According to r2SCAN+rVV10, a gain peak (mostly the C-C stretch of CH bonded to two C and Hf) in the infrared difference spectrum (after less before, reacting groups only, field normal to the surface, 20 cm-1 line width) of the step O-H* + Hf(MeCp)2Me(OMe) → O-Hf(MeCp)2(OMe)* + CH4 on α-cristobalite SiO₂(101) with a single-silanol density of 4.9 nm⁻² (lateral cell size 1.6 nm²) (remark: not checked against measurements; the product may have lower forms) has an infrared intensity gained (per cell, as that of one line of the same height) of 2.2 km/mol.
According to r2SCAN+rVV10, the reaction Si-C + CH3OH → Si-OCH3 + H-C of one molecule with one Si-C bond in hydrogenated amorphous silicon carbonitride (SiCN:H) with 39% H (modelled as Si36N22C28H54) (at one 1.89 Å bond picked for a low product, with the attacked Si bonded to 1 H, 1 N and 2 C, and the leaving C to 1 H and 3 Si at angles of 90°, 110° and 146° to the bond) (remark: the glass is a bond-switching model) has a zero-point correction to the energy of the molecule beside the bond before it reacts (relative to the free gas and the empty glass) of 0.02 eV, a zero-point correction to the transition-state energy (relative to the free gas and the empty glass) of -0.13 eV and a zero-point correction to the reaction energy (from the free gas and the empty glass) of 0.06 eV.
According to DFT (r2SCAN), a Si vacancy near the interface of SiO2 on 4H-SiC(11-20) (0.7 Å into the 4H-SiC from interface 2, at a site bonded to 3 C + 1 O, Fermi level at the VBM of 4H-SiC, against Si) (remark: one site in one model; the defect moves or rebonds away from this site; not checked against measurements) has a formation energy (charge 0) of 4.63 eV.
According to r2SCAN molecular dynamics, one impact of a neutral 5 eV H atom on clean (110) surface of molybdenum (launched straight down at a 0 K slab, toward a spot 0.1 Å from the highest Mo atom, on a line 0.10 Å from a top Mo and 1.47 Å from another Mo 2.1 Å below the top, depths counted down from the highest host atom, negative values lying above it) (remark: one trajectory, not a mean; leaves out the loss to the electrons, which may be larger) has a depth of the projectile (at 10.5 fs) of -2.46 Å.
At the ωB97X-D3(BJ) level, the gas-phase oxidative addition Ru(PhEt) + H2O → RuH(PhEt)(OH) (PhEt: ethylbenzene) shows a O-H distance (reacting bond in the second reactant) of 0.96 Å, a O-H Mayer bond order (reacting bond in the second reactant) of 1.00 and a Hirshfeld charge on the O in the second reactant of -0.33 e.
At the PBE0-D3(BJ)//ωB97X-D3(BJ) level, the gas-phase dissociative electron attachment e⁻ + SnMe2(OMe) → SnMe(OMe) + CH3⁻ (remark: not checked against measurements) shows a thermochemical threshold energy at 0 K of 1.35 eV.
According to TASK on r2SCAN+rVV10 geometries, FE Hf₀.₅Zr₀.₅O₂(111) (Pca2_1) between (111)-oriented palladium plates with no voltage across them (6 cation layers thick, ordered alloy, fcc Pd strained to match the film, abrupt interfaces, single domain, polarization relative to cubic fluorite) (remark: the same calculation in HSE06 missed its lab check) has an electron barrier (interface that the polarization points away from) of 2.77 eV, an electron barrier (interface that the polarization points toward) of 2.59 eV, a hole barrier (interface that the polarization points away from) of 2.55 eV and a hole barrier (interface that the polarization points toward) of 2.73 eV.
According to HISS, an As substitutional on Si (As_Si) in beta-Si₃N₄ (net spin moment: 1 μB for charge -2, 0 μB for charge -3) (remark: it has rearranged away from the named sites; one charge is never the lowest (negative U); such values missed their lab check) has an emission width at 0 K (hole capture at charge -3) of 0.59 eV.
According to DFT (r2SCAN), phosphorus trapped by the iridium vacancy in IrAl in Pm3̄m (P adjacent to 8 Al and 6 Ir, including the cost of creating the vacancy, PH₃ as P source with H₂ as by-product, elemental reservoir for the removed Ir) (remark: not checked against measurements; the real crystal is probably full of vacancies, unlike this ideal one) has a solution energy (without zero-point energy) of 3.76 eV and a solution energy (with zero-point energy) of 3.55 eV.
According to RPBE//rev-vdW-DF2, the reaction Al(CH3CH(CH2)CH3)2(Cp)* → Al(CH3CH(CH2)CH3)2* + (Cp)* on Al-terminated RuAl(100) (remark: no saddle, and the path may rise further; the reactant is unbound in this method, so this means little) has an energy of the proposed path's top above the adsorbed reactant of 0.04 eV.
According to DFT (r2SCAN), aluminum on Ni sites in the NiAl(110) / Ta-terminated WC-type TaN(0001) coincidence interface (substituting on the most compressed Ni site, one antisite atom per 1.51 nm², matched at 13:20 surface cells, rotated by 16.1°, TaN strained by 1.5% and -0.6%) (remark: not checked against measurements; an idealized interface, with no sites tried inside the TaN) has a segregation energy from a substitutional site in bulk NiAl (negative if bound) of 0.16 eV.
According to DFT (r2SCAN), Ti at the coincidence interface of Mo(110) with Ta-terminated WC-type TaN(0001) (one solute atom per 1.05 nm², matched at 15:14 surface cells, rotated by 0.4°, TaN strained by 1.4% and -0.7%) (remark: not checked against measurements; an idealized interface, with no sites tried inside the TaN; the host has moments that may be an artifact) has a free-surface segregation energy from a substitutional site in bulk Mo (negative if bound) (solute on the Mo fracture surface) of -0.10 eV.
At the ωB97M-V/SMD//B3LYP-D4 level, the aqueous cleavage of the Si-N bond of SiF3-NHSiH3 (a cluster model of silicon nitride) by NH2OH (by its O) (3 added explicit waters, c(etchant) = 1 mol/L, along the associative path) (remark: this method missed its lab check) shows an electronic energy of the fourth transition state relative to the separated reactants (H transfer) of -51.5 kJ/mol, an electronic energy of the fourth intermediate relative to the separated reactants (adduct) of -93.2 kJ/mol, an electronic energy of the fifth transition state relative to the separated reactants (H transfer) of -87.9 kJ/mol, an electronic energy of the fifth intermediate relative to the separated reactants (adduct) of -121.7 kJ/mol, an electronic energy of the sixth transition state relative to the separated reactants (Si-N breaks) of -86.1 kJ/mol and an electronic energy of the product complex relative to the separated reactants of -104.9 kJ/mol.
At the DFT (r2SCAN) level, a Zn atom (bonded to 4 O; 3.91 Å from the defect) at an O vacancy holding two H (charge 0; as two H on metals; the missing O was bonded to 2 In and 2 Zn; nearest metals Zn at 2.1 Å, Zn at 2.2 Å, In at 2.2 Å, In at 2.5 Å and Zn at 3.5 Å) in amorphous In-Ga-Zn oxide (In:Ga:Zn = 1:1:2) (remark: such values missed their lab check; a learned potential made the glass) shows a quadrupole coupling C_Q of ⁶⁷Zn of -11.6 MHz and a field-gradient asymmetry η of 0.87.
At the r2SCAN+rVV10 level, Mg/Si co-substituted AlN in the layered hexagonal phase, kept flat, with cation-site fractions of 8.33% and 8.33%, respectively (0 GPa, Al₄₀Mg₄Si₄N₄₈ quasirandom supercell, single configuration) (remark: not checked against measurements) shows a lattice constant a of 3.298 Å and a lattice constant c of 4.131 Å.
At the DFT (r2SCAN) level, Ge-doped polar orthorhombic (Pca2_1) Hf₀.₅Zr₀.₅O₂ with Ge on 3.12% of the cation sites and uncompensated vacancies on 3.12% of the O sites (no applied stress, one quasirandom Zr₁₆Hf₁₅GeO₆₂ supercell, single-domain homogeneous reversal, Pbcm-mediated, O crossing from one side of the cation planes to the other) (remark: the same calculation in r2SCAN+rVV10 missed its lab check; real films switch at far lower fields) shows an intrinsic coercive field from the path's steepest slope (forward) of 14.3 MV/cm and an intrinsic coercive field from the path's steepest slope (backward) of 14.5 MV/cm.
At the PBEsol ΔSCF on HSE06 geometries level, a Zr atom (bonded to 7 O at 2.02 to 2.28 Å; 3.0 Å from the defect's centre; 3.2 Å into the amorphous ZrO2 from the interface) at an O vacancy (charge +2; 1.7 Å into the amorphous ZrO2 from the interface) in a stack of ZrO₂ on Al₂O₃ (both amorphous) (remark: atoms' shifts narrowly missed their lab check; one small model of the interface; includes a wider rearrangement of the stack) shows a core-level Zr 3d binding-energy shift (relative to the same atom without the defect) of 0.34 eV, an initial-state part of the Zr 3d shift (relative to the same atom without the defect) of 0.37 eV and a final-state (screening) part of the Zr 3d shift (relative to the same atom without the defect) of -0.03 eV.
At the hybrid DFT (HSE06) level, a Si dangling bond (backed by three Si, a model of the Pb1 centre) near the interface of SiO₂/Si(001) (d_int = 0.7 Å (in Si, from interface #2)) (remark: one site in one model; this method failed its lab check) shows a vertical level above valence band of Si (charge 0 to -1) of 1.28 eV, a relaxation energy after the vertical transition (charge 0 to -1) of 0.33 eV, a vertical level above valence band of Si (charge -1 to 0) of 0.47 eV, a relaxation energy after the vertical transition (charge -1 to 0) of 0.48 eV and a mass-weighted displacement ΔQ between the charge states (0/-1) of 3.0 amu^½ Å.
According to ωB97M(2) with measured sublimation enthalpies and rev-vdW-DF2's formation energy of the solid, the reaction Co(acac)2(g) + 2/3 Si3H8(g) → CoSi2(s) + 2 CH3CCH(g) + 2 HCHO(g) + 2 CO(g) + 11/3 H2(g) (acac: acetylacetonate) (remark: the same calculation in ωB97M-V missed its lab check) has a reaction enthalpy at 298 K of 5.34 eV.
At the harmonic transition-state theory on RPBE//rev-vdW-DF2 level, the decomposition of adsorbed MoCl₂ to adsorbed MoCl and adsorbed Cl on the silicon-terminated (101̄1) face of hexagonal MoSi₂ (remark: a bond is so stretched that an adsorbate may be little more than its pieces; the barrier may be too low, as DFT didn't follow the whole path; the barrier may be far too high, as the path may not begin at the reactant's lowest pose; the path may not begin at the reactant's pose) shows a log10 of the forward rate constant in s⁻¹ (200 °C) of 6.8, a log10 of the forward rate constant in s⁻¹ (300 °C) of 7.8 and a log10 of the forward rate constant in s⁻¹ (400 °C) of 8.5.
At the DFT (r2SCAN) level, an O atom (bonded to 2 In and 2 Zn; to 2 In and 1 Zn without the defect; 2.56 Å from the defect) at interstitial H (charge -1; as H on metal; nearest metals In at 1.9 Å, In at 2.0 Å, Ga at 2.8 Å, Ga at 3.0 Å and In at 3.5 Å) in amorphous oxide with a metal composition of In:Ga:Zn = 3:2:1 (remark: such values missed their lab check; a learned potential made the glass; the structure isn't a minimum in HSE06; usually not the lowest form at this charge) shows a quadrupole coupling C_Q of ¹⁷O of 2.39 MHz and a field-gradient asymmetry η of 0.88.
According to DFT (PBEsol), the Σ29 (730)[001] symmetric tilt grain boundary in diamond-cubic Si (remark: from thin grains and few k-points, so it can be tenths of an eV off) has a highest occupied level relative to the bulk valence band maximum of -0.11 eV and a lowest empty level relative to the bulk conduction band minimum of 0.14 eV.
At the r2SCAN-D4//ωB97X-D3(BJ) level, the gas-phase ion-pair formation e⁻ + HCOOMe → CH3OCO⁺ + H⁻ + e⁻ (parent molecule: methyl formate) (remark: not checked against measurements) shows a thermochemical threshold energy at 0 K of 10.84 eV.
According to PBE0-D3(BJ)//ωB97X-D3(BJ), gaseous Co(OMe) (name: methoxocobalt) (remark: not checked against measurements) has an anion vertical detachment energy of 1.31 eV.
At the HSE06 + Boltzmann transport with a constant mean free path level, Mg₂Ni₃Si in R3̄m (crystal structure from r2SCAN) (remark: the same calculation in r2SCAN missed its lab check; a component's sign depends on the scattering that is assumed; so anisotropic that a polycrystal's value can lie far from the mean) shows an ordinary weak-field Hall coefficient at 295 K (negative if electron-like) (field along a) of 2.48 ×10⁻¹⁰ m³/C, an ordinary weak-field Hall coefficient at 295 K (negative if electron-like) (field along c) of 5.58 ×10⁻¹⁰ m³/C and an ordinary weak-field Hall coefficient at 295 K (negative if electron-like) (averaged over directions) of 3.52 ×10⁻¹⁰ m³/C.
At the hybrid DFT (HSE06) level, a Co substitutional on Si (Co_Si) in 4H-SiC in P6₃mc (4H polytype, charge -1, spin 2, on the hexagonal site of Si, about Cs symmetry, nucleus: C with 4 Si at 1.87 to 1.89 Å, 4.75 Å from the atom with the most spin, mean of 4 alike) (remark: the ground state is unsure) shows an isotropic ¹³C hyperfine coupling a of 1.80 MHz, an axial ¹³C hyperfine coupling b (A∥ = a + 2b) of 0.63 MHz, a net spin on the atom (in its Voronoi cell) of 0.017 electrons, a net s spin on the atom (in its PAW sphere) of 0.001 electrons and a net p spin on the atom (in its PAW sphere) of 0.010 electrons.
At the PBEsol on r2SCAN geometries level, vacancy-mediated migration of Mo in ZrB₂ in P6/mmm (substitutional on the Zr site, paired with V_Zr) (remark: the same calculation in r2SCAN missed its lab check; may not be converged with the cell's size) shows an activation energy of diffusion at a fixed vacancy concentration of 6.08 eV.
According to ωB97M-V//ωB97X-D3(BJ), the gas-phase dissociative ionization e⁻ + GaMe(OH) → Ga(OH)⁺ + CH3 + 2 e⁻ (remark: not checked against measurements) has a thermochemical threshold energy at 0 K of 10.48 eV.
At the scalar-relativistic MP2 level, an isolated system of one neutral lutetium atom and one neutral osmium atom (lowest-energy electronic solution found, classical scattering integral over the repulsive part of the pair potential, energy as ECM) (remark: not checked against measurements; less sure, as one determinant describes the pair poorly; far from CCSD(T), as second order isn't enough) shows a momentum-transfer cross section (at 100 eV) of 4.90 Å² and a momentum-transfer cross section (at 300 eV) of 3.40 Å².
According to ωB97X-D3(BJ), gaseous BCl(NH2)2 (name: diaminochloroborane) has a zero-point energy of 1.617 eV, a lowest harmonic wavenumber of 321 cm-1 and a highest harmonic wavenumber of 3752 cm-1.
At the ωB97M-V//ωB97X-D3(BJ) level, gaseous BiF5 (name: bismuth pentafluoride) (remark: not checked against measurements) shows a vertical ionization energy of 15.02 eV and an adiabatic ionization energy of 13.55 eV.
According to scalar-relativistic r2SCAN, an isolated system of one neutral helium atom and one neutral xenon atom (most stable electronic state found within the spin-unrestricted approach) has an expectation value of S² (2.4 Å apart) of 0.00, an expectation value of S² (2.6 Å apart) of 0.00, an expectation value of S² (2.8 Å apart) of 0.00, an expectation value of S² (3 Å apart) of 0.00 and an expectation value of S² (3.25 Å apart) of 0.00.